Computed values

At the G0W0@ωB97X-D3(BJ)//ωB97X-D3(BJ) level, gaseous YCl2(OSiMe3) (name: dichloro(trimethylsiloxo)yttrium) (remark: not checked against measurements) shows a vertical ionization energy from occupied level 1 (counted from the HOMO, degenerate levels as one) of 10.6 eV, a vertical ionization energy from occupied level 2 (counted from the HOMO, degenerate levels as one) of 11.5 eV, a vertical ionization energy from occupied level 3 (counted from the HOMO, degenerate levels as one) of 11.6 eV, a vertical ionization energy from occupied level 4 (counted from the HOMO, degenerate levels as one) of 11.8 eV, a vertical ionization energy from occupied level 5 (counted from the HOMO, degenerate levels as one) of 12.4 eV and a vertical ionization energy from occupied level 6 (counted from the HOMO, degenerate levels as one) of 12.6 eV.

According to G0W0@ωB97X-D3(BJ)//ωB97X-D3(BJ), gaseous TaH5 (name: tantalum pentahydride) (remark: not checked against measurements) has a vertical ionization energy from occupied level 1 (counted from the HOMO, degenerate levels as one) of 11.3 eV, a vertical ionization energy from occupied level 2 (counted from the HOMO, degenerate levels as one) of 11.6 eV, a vertical ionization energy from occupied level 3 (counted from the HOMO, degenerate levels as one) of 11.9 eV and a vertical ionization energy from occupied level 4 (counted from the HOMO, degenerate levels as one) of 13.8 eV.

According to G0W0@ωB97X-D3(BJ)//ωB97X-D3(BJ), gaseous VCpF (name: (cyclopentadienyl)fluorovanadium) (remark: not checked against measurements) has a vertical ionization energy from occupied level 1 (counted from the HOMO, degenerate levels as one) of 7.7 eV, a vertical ionization energy from occupied level 2 (counted from the HOMO, degenerate levels as one) of 8.0 eV, a vertical ionization energy from occupied level 3 (counted from the HOMO, degenerate levels as one) of 9.5 eV, a vertical ionization energy from occupied level 4 (counted from the HOMO, degenerate levels as one) of 9.7 eV, a vertical ionization energy from occupied level 5 (counted from the HOMO, degenerate levels as one) of 13.3 eV and a vertical ionization energy from occupied level 6 (counted from the HOMO, degenerate levels as one) of 13.6 eV.

According to G0W0@ωB97X-D3(BJ)//ωB97X-D3(BJ), gaseous TeMe(NHtBu) (name: (tert-butylamido)(methyl)tellurium) has a vertical ionization energy from occupied level 1 (counted from the HOMO, degenerate levels as one) of 7.7 eV.

At the G0W0@ωB97X-D3(BJ)//ωB97X-D3(BJ) level, gaseous CH2=CMeCOOMe (name: methyl methacrylate) shows a vertical ionization energy from occupied level 1 (counted from the HOMO, degenerate levels as one) of 10.2 eV, a vertical ionization energy from occupied level 2 (counted from the HOMO, degenerate levels as one) of 10.6 eV, a vertical ionization energy from occupied level 3 (counted from the HOMO, degenerate levels as one) of 11.4 eV, a vertical ionization energy from occupied level 4 (counted from the HOMO, degenerate levels as one) of 13.0 eV, a vertical ionization energy from occupied level 5 (counted from the HOMO, degenerate levels as one) of 13.2 eV and a vertical ionization energy from occupied level 6 (counted from the HOMO, degenerate levels as one) of 13.8 eV.

According to G0W0@ωB97X-D3(BJ)//ωB97X-D3(BJ), gaseous Ir(O2CH) (name: (formato)iridium) (remark: not checked against measurements; a ground state's spin is unsure) has a vertical ionization energy from occupied level 1 (counted from the HOMO, degenerate levels as one) of 8.2 eV, a vertical ionization energy from occupied level 2 (counted from the HOMO, degenerate levels as one) of 8.4 eV, a vertical ionization energy from occupied level 3 (counted from the HOMO, degenerate levels as one) of 8.7 eV, a vertical ionization energy from occupied level 4 (counted from the HOMO, degenerate levels as one) of 8.9 eV, a vertical ionization energy from occupied level 5 (counted from the HOMO, degenerate levels as one) of 9.2 eV and a vertical ionization energy from occupied level 6 (counted from the HOMO, degenerate levels as one) of 9.8 eV.

At the G0W0@ωB97X-D3(BJ)//ωB97X-D3(BJ) level, gaseous MoCpF2 (name: (cyclopentadienyl)difluoromolybdenum) (remark: not checked against measurements; a ground state's spin is unsure) shows a vertical ionization energy from occupied level 1 (counted from the HOMO, degenerate levels as one) of 7.8 eV, a vertical ionization energy from occupied level 2 (counted from the HOMO, degenerate levels as one) of 8.6 eV, a vertical ionization energy from occupied level 3 (counted from the HOMO, degenerate levels as one) of 9.1 eV, a vertical ionization energy from occupied level 4 (counted from the HOMO, degenerate levels as one) of 10.1 eV, a vertical ionization energy from occupied level 5 (counted from the HOMO, degenerate levels as one) of 10.4 eV and a vertical ionization energy from occupied level 6 (counted from the HOMO, degenerate levels as one) of 10.5 eV.

According to G0W0@ωB97X-D3(BJ)//ωB97X-D3(BJ), gaseous Al(OH)3 (name: trihydroxoaluminium) has a vertical ionization energy from occupied level 1 (counted from the HOMO, degenerate levels as one) of 12.2 eV.

According to G0W0@ωB97X-D3(BJ)//ωB97X-D3(BJ), gaseous Cu(CO)3 (name: tricarbonylcopper) (remark: not checked against measurements) has a vertical ionization energy from occupied level 1 (counted from the HOMO, degenerate levels as one) of 5.9 eV, a vertical ionization energy from occupied level 2 (counted from the HOMO, degenerate levels as one) of 10.5 eV, a vertical ionization energy from occupied level 3 (counted from the HOMO, degenerate levels as one) of 11.0 eV, a vertical ionization energy from occupied level 4 (counted from the HOMO, degenerate levels as one) of 11.3 eV, a vertical ionization energy from occupied level 5 (counted from the HOMO, degenerate levels as one) of 15.4 eV and a vertical ionization energy from occupied level 6 (counted from the HOMO, degenerate levels as one) of 15.9 eV.

At the G0W0@ωB97X-D3(BJ)//ωB97X-D3(BJ) level, gaseous H2O2 (name: hydrogen peroxide) shows a vertical ionization energy from occupied level 1 (counted from the HOMO, degenerate levels as one) of 11.6 eV, a vertical ionization energy from occupied level 2 (counted from the HOMO, degenerate levels as one) of 12.8 eV, a vertical ionization energy from occupied level 3 (counted from the HOMO, degenerate levels as one) of 15.6 eV, a vertical ionization energy from occupied level 4 (counted from the HOMO, degenerate levels as one) of 17.7 eV and a vertical ionization energy from occupied level 5 (counted from the HOMO, degenerate levels as one) of 18.8 eV.

According to G0W0@ωB97X-D3(BJ)//ωB97X-D3(BJ), gaseous BMe2(OEt) (name: ethoxydimethylborane) has a vertical ionization energy from occupied level 1 (counted from the HOMO, degenerate levels as one) of 10.7 eV, a vertical ionization energy from occupied level 2 (counted from the HOMO, degenerate levels as one) of 11.3 eV, a vertical ionization energy from occupied level 3 (counted from the HOMO, degenerate levels as one) of 12.1 eV, a vertical ionization energy from occupied level 4 (counted from the HOMO, degenerate levels as one) of 13.1 eV, a vertical ionization energy from occupied level 5 (counted from the HOMO, degenerate levels as one) of 13.4 eV and a vertical ionization energy from occupied level 6 (counted from the HOMO, degenerate levels as one) of 13.6 eV.

At the G0W0@ωB97X-D3(BJ)//ωB97X-D3(BJ) level, gaseous MoCp2F (name: bis(cyclopentadienyl)fluoromolybdenum) (remark: not checked against measurements) shows a vertical ionization energy from occupied level 1 (counted from the HOMO, degenerate levels as one) of 6.2 eV, a vertical ionization energy from occupied level 2 (counted from the HOMO, degenerate levels as one) of 6.2 eV, a vertical ionization energy from occupied level 3 (counted from the HOMO, degenerate levels as one) of 6.6 eV, a vertical ionization energy from occupied level 4 (counted from the HOMO, degenerate levels as one) of 9.1 eV, a vertical ionization energy from occupied level 5 (counted from the HOMO, degenerate levels as one) of 9.1 eV and a vertical ionization energy from occupied level 6 (counted from the HOMO, degenerate levels as one) of 9.3 eV.

According to G0W0@ωB97X-D3(BJ)//ωB97X-D3(BJ), gaseous HfH(NMe2) (name: (dimethylamido)hydridohafnium) (remark: not checked against measurements; the spin-orbit correction may lower a closed shell slightly too much) has a vertical ionization energy from occupied level 1 (counted from the HOMO, degenerate levels as one) of 6.3 eV, a vertical ionization energy from occupied level 2 (counted from the HOMO, degenerate levels as one) of 9.1 eV, a vertical ionization energy from occupied level 3 (counted from the HOMO, degenerate levels as one) of 10.3 eV, a vertical ionization energy from occupied level 4 (counted from the HOMO, degenerate levels as one) of 11.9 eV, a vertical ionization energy from occupied level 5 (counted from the HOMO, degenerate levels as one) of 13.6 eV and a vertical ionization energy from occupied level 6 (counted from the HOMO, degenerate levels as one) of 14.3 eV.

According to G0W0@ωB97X-D3(BJ)//ωB97X-D3(BJ), gaseous TeO2Cl (name: chlorodioxotellurium) (remark: not checked against measurements) has a vertical ionization energy from occupied level 1 (counted from the HOMO, degenerate levels as one) of 10.9 eV, a vertical ionization energy from occupied level 2 (counted from the HOMO, degenerate levels as one) of 11.4 eV, a vertical ionization energy from occupied level 3 (counted from the HOMO, degenerate levels as one) of 12.2 eV, a vertical ionization energy from occupied level 4 (counted from the HOMO, degenerate levels as one) of 12.4 eV, a vertical ionization energy from occupied level 5 (counted from the HOMO, degenerate levels as one) of 12.6 eV and a vertical ionization energy from occupied level 6 (counted from the HOMO, degenerate levels as one) of 12.8 eV.

According to G0W0@ωB97X-D3(BJ)//ωB97X-D3(BJ), gaseous PtBr4 (name: platinum tetrabromide) (remark: not checked against measurements; a ground state's spin is unsure) has a vertical ionization energy from occupied level 1 (counted from the HOMO, degenerate levels as one) of 9.7 eV, a vertical ionization energy from occupied level 2 (counted from the HOMO, degenerate levels as one) of 9.9 eV, a vertical ionization energy from occupied level 3 (counted from the HOMO, degenerate levels as one) of 10.1 eV, a vertical ionization energy from occupied level 4 (counted from the HOMO, degenerate levels as one) of 10.5 eV, a vertical ionization energy from occupied level 5 (counted from the HOMO, degenerate levels as one) of 10.6 eV and a vertical ionization energy from occupied level 6 (counted from the HOMO, degenerate levels as one) of 10.9 eV.

At the G0W0@ωB97X-D3(BJ)//ωB97X-D3(BJ) level, gaseous Hf(OiPr) (name: isopropoxohafnium) (remark: not checked against measurements) shows a vertical ionization energy from occupied level 1 (counted from the HOMO, degenerate levels as one) of 5.8 eV, a vertical ionization energy from occupied level 2 (counted from the HOMO, degenerate levels as one) of 6.4 eV, a vertical ionization energy from occupied level 3 (counted from the HOMO, degenerate levels as one) of 7.0 eV, a vertical ionization energy from occupied level 4 (counted from the HOMO, degenerate levels as one) of 10.9 eV, a vertical ionization energy from occupied level 5 (counted from the HOMO, degenerate levels as one) of 13.2 eV and a vertical ionization energy from occupied level 6 (counted from the HOMO, degenerate levels as one) of 13.9 eV.

According to G0W0@ωB97X-D3(BJ)//ωB97X-D3(BJ), gaseous HfCl3(NHtBu) (name: (tert-butylamido)trichlorohafnium) (remark: not checked against measurements) has a vertical ionization energy from occupied level 1 (counted from the HOMO, degenerate levels as one) of 9.6 eV, a vertical ionization energy from occupied level 2 (counted from the HOMO, degenerate levels as one) of 11.7 eV, a vertical ionization energy from occupied level 3 (counted from the HOMO, degenerate levels as one) of 11.9 eV, a vertical ionization energy from occupied level 4 (counted from the HOMO, degenerate levels as one) of 11.9 eV, a vertical ionization energy from occupied level 5 (counted from the HOMO, degenerate levels as one) of 12.4 eV and a vertical ionization energy from occupied level 6 (counted from the HOMO, degenerate levels as one) of 12.6 eV.

At the G0W0@ωB97X-D3(BJ)//ωB97X-D3(BJ) level, gaseous Me2S (name: dimethyl sulfide) shows a vertical ionization energy from occupied level 1 (counted from the HOMO, degenerate levels as one) of 8.8 eV, a vertical ionization energy from occupied level 2 (counted from the HOMO, degenerate levels as one) of 11.4 eV, a vertical ionization energy from occupied level 3 (counted from the HOMO, degenerate levels as one) of 12.9 eV, a vertical ionization energy from occupied level 4 (counted from the HOMO, degenerate levels as one) of 14.5 eV, a vertical ionization energy from occupied level 5 (counted from the HOMO, degenerate levels as one) of 14.9 eV and a vertical ionization energy from occupied level 6 (counted from the HOMO, degenerate levels as one) of 15.4 eV.

According to G0W0@ωB97X-D3(BJ)//ωB97X-D3(BJ), gaseous Ru(iPrCp)2 (name: bis(isopropylcyclopentadienyl)ruthenium) (remark: not checked against measurements) has a vertical ionization energy from occupied level 1 (counted from the HOMO, degenerate levels as one) of 7.2 eV, a vertical ionization energy from occupied level 2 (counted from the HOMO, degenerate levels as one) of 8.3 eV, a vertical ionization energy from occupied level 3 (counted from the HOMO, degenerate levels as one) of 9.8 eV, a vertical ionization energy from occupied level 4 (counted from the HOMO, degenerate levels as one) of 11.7 eV, a vertical ionization energy from occupied level 5 (counted from the HOMO, degenerate levels as one) of 12.0 eV and a vertical ionization energy from occupied level 6 (counted from the HOMO, degenerate levels as one) of 12.4 eV.

At the G0W0@ωB97X-D3(BJ)//ωB97X-D3(BJ) level, gaseous InH3(AsH3) (name: (arsine)trihydridoindium) shows a vertical ionization energy from occupied level 1 (counted from the HOMO, degenerate levels as one) of 10.0 eV.

At the G0W0@ωB97X-D3(BJ)//ωB97X-D3(BJ) level, gaseous S2 (name: disulfur) (remark: not checked against measurements) shows a vertical ionization energy from occupied level 1 (counted from the HOMO, degenerate levels as one) of 9.6 eV, a vertical ionization energy from occupied level 2 (counted from the HOMO, degenerate levels as one) of 11.8 eV, a vertical ionization energy from occupied level 3 (counted from the HOMO, degenerate levels as one) of 13.2 eV, a vertical ionization energy from occupied level 4 (counted from the HOMO, degenerate levels as one) of 13.3 eV, a vertical ionization energy from occupied level 5 (counted from the HOMO, degenerate levels as one) of 14.0 eV and a vertical ionization energy from occupied level 6 (counted from the HOMO, degenerate levels as one) of 18.4 eV.

According to G0W0@ωB97X-D3(BJ)//ωB97X-D3(BJ), gaseous S(OMe)2 (name: dimethoxosulfur) has a vertical ionization energy from occupied level 1 (counted from the HOMO, degenerate levels as one) of 8.8 eV, a vertical ionization energy from occupied level 2 (counted from the HOMO, degenerate levels as one) of 11.3 eV, a vertical ionization energy from occupied level 3 (counted from the HOMO, degenerate levels as one) of 11.3 eV, a vertical ionization energy from occupied level 4 (counted from the HOMO, degenerate levels as one) of 13.2 eV, a vertical ionization energy from occupied level 5 (counted from the HOMO, degenerate levels as one) of 14.6 eV and a vertical ionization energy from occupied level 6 (counted from the HOMO, degenerate levels as one) of 15.7 eV.

According to G0W0@ωB97X-D3(BJ)//ωB97X-D3(BJ), gaseous CuO2 (name: copper dioxide) (remark: not checked against measurements; a ground state's spin is unsure) has a vertical ionization energy from occupied level 1 (counted from the HOMO, degenerate levels as one) of 10.9 eV, a vertical ionization energy from occupied level 2 (counted from the HOMO, degenerate levels as one) of 11.5 eV, a vertical ionization energy from occupied level 3 (counted from the HOMO, degenerate levels as one) of 12.1 eV, a vertical ionization energy from occupied level 4 (counted from the HOMO, degenerate levels as one) of 12.3 eV, a vertical ionization energy from occupied level 5 (counted from the HOMO, degenerate levels as one) of 12.5 eV and a vertical ionization energy from occupied level 6 (counted from the HOMO, degenerate levels as one) of 12.8 eV.

According to G0W0@ωB97X-D3(BJ)//ωB97X-D3(BJ), gaseous InH2(NiPr2) (name: (diisopropylamido)dihydridoindium) has a vertical ionization energy from occupied level 1 (counted from the HOMO, degenerate levels as one) of 7.8 eV.

At the G0W0@ωB97X-D3(BJ)//ωB97X-D3(BJ) level, gaseous AsH2(OH) (name: hydroxyarsine) shows a vertical ionization energy from occupied level 1 (counted from the HOMO, degenerate levels as one) of 10.5 eV, a vertical ionization energy from occupied level 2 (counted from the HOMO, degenerate levels as one) of 11.5 eV, a vertical ionization energy from occupied level 3 (counted from the HOMO, degenerate levels as one) of 13.1 eV, a vertical ionization energy from occupied level 4 (counted from the HOMO, degenerate levels as one) of 14.0 eV and a vertical ionization energy from occupied level 5 (counted from the HOMO, degenerate levels as one) of 16.9 eV.

According to G0W0@ωB97X-D3(BJ)//ωB97X-D3(BJ), gaseous SiCl3(NHtBu) (name: (tert-butylamino)trichlorosilane) has a vertical ionization energy from occupied level 1 (counted from the HOMO, degenerate levels as one) of 9.8 eV, a vertical ionization energy from occupied level 2 (counted from the HOMO, degenerate levels as one) of 11.6 eV, a vertical ionization energy from occupied level 3 (counted from the HOMO, degenerate levels as one) of 11.8 eV, a vertical ionization energy from occupied level 4 (counted from the HOMO, degenerate levels as one) of 12.0 eV, a vertical ionization energy from occupied level 5 (counted from the HOMO, degenerate levels as one) of 12.1 eV and a vertical ionization energy from occupied level 6 (counted from the HOMO, degenerate levels as one) of 12.6 eV.

According to G0W0@ωB97X-D3(BJ)//ωB97X-D3(BJ), gaseous SiBr(OMe) (name: bromo(methoxo)silicon) has a vertical ionization energy from occupied level 1 (counted from the HOMO, degenerate levels as one) of 9.6 eV, a vertical ionization energy from occupied level 2 (counted from the HOMO, degenerate levels as one) of 10.9 eV, a vertical ionization energy from occupied level 3 (counted from the HOMO, degenerate levels as one) of 12.3 eV, a vertical ionization energy from occupied level 4 (counted from the HOMO, degenerate levels as one) of 14.3 eV, a vertical ionization energy from occupied level 5 (counted from the HOMO, degenerate levels as one) of 16.3 eV and a vertical ionization energy from occupied level 6 (counted from the HOMO, degenerate levels as one) of 18.0 eV.

According to G0W0@ωB97X-D3(BJ)//ωB97X-D3(BJ), gaseous Sn(OH)4 (name: tetrahydroxotin) has a vertical ionization energy from occupied level 1 (counted from the HOMO, degenerate levels as one) of 12.1 eV.